Computed values

Ru3Ga2Al (space group Cmmm) by r2SCAN => R at λ = 450 nm 42 %, R at λ = 550 nm 26 %, R at λ = 633 nm 40 %, R at λ = 650 nm 50 %
Ba₂O₆SrW (space group #12) by GW (G₀W₀@r2SCAN) => calculated VBM–CBM gap 4.80 eV
NbNi₆Sb (space group #25) by r2SCAN => D(E_F) with spin-orbit interaction 0.68 per eV per atom
Ba₂Rh₅Sb₄ (space group #69) by r2SCAN => imaginary part of the dielectric constant due to interband transitions at 0.5 eV 73, imaginary part of the dielectric constant due to interband transitions at 0.75 eV 38, imaginary part of the dielectric constant due to interband transitions at 1 eV 20, imaginary part of the dielectric constant due to interband transitions at 1.25 eV 12, imaginary part of the dielectric constant due to interband transitions at 1.5 eV 12, imaginary part of the dielectric constant due to interband transitions at 2 eV 14
MnNi₃O₁₂Y₄ (space group #2) by r2SCAN+U => electron effective mass m* 0.98 m_e
Cl₄CsOV (space group #5) by r2SCAN+rVV10 => rigidity modulus 6.9 GPa, Young's modulus 17.7 GPa, ν 0.29, volumetric mass density 3.10 g/cm³, bulk modulus under hydrostatic loading 13.6 GPa, universal elastic anisotropy index 3.3
RbSbOSe (space group Cc) by r2SCAN+rVV10 => cell volume per atom 28.4 Å³ per atom
InCr5S8 (space group P1) by r2SCAN => ΔH_f -0.98 eV atom⁻¹
NiAl2O4 (space group Imma) by HSE06 => max. abs. magnetic moment per Ni atom (within atomic spheres) 1.68 μ_B
LiBi4Nb3O14 (space group C2/c) by r2SCAN => electron effective mass m* 3.50 m_e
Ag₂BaGaGe (space group #129) by r2SCAN => electric field gradient V_zz at Ba 3.39 ×10²¹ V/m², EFG asymmetry parameter η at the Ba site 0.00, magnitude of C_Q(Ba) 19.3 MHz, max. NQR freq. (Ba) 9.67 MHz, electric field gradient V_zz at Ga -2.52 ×10²¹ V/m², EFG asymmetry parameter η at the Ga site 0.00
BaMnUO6 (space group P312) by r2SCAN+U => magnetic ordering (Curie) temperature 4.1 K, molecular-field ordering temperature 6.0 K, Weiss temperature 6.0 K, magnon energy bandwidth 1.5 meV, spin-wave stiffness coefficient 4.0 meV Å², exchange stiffness coefficient 0.03 pJ/m
CoFeHf₂ (space group #225) by r2SCAN => incompressibility 157 GPa
ILa₂Ni₂ (space group #187) by r2SCAN+rVV10 => volumetric mass density 6.77 g/cm³
MgNb4VO12 (space group P1) by r2SCAN+U => K/μ 2.05, longitudinal sound velocity v_L 6.31 km s⁻¹, shear wave velocity 3.43 km s⁻¹, v_m 3.83 km s⁻¹, Debye temperature 494 K, theoretical minimum κ_L 1.4 W m⁻¹ K⁻¹
strontium tetrachloroaluminate (SrAl₂Cl₈) (space group #13) by r2SCAN+rVV10 => ⟨V_Bader⟩(Sr) 18.6 Å3, ⟨V_Bader⟩(Al) 4.5 Å3, ⟨V_Bader⟩(Cl) 33.3 Å3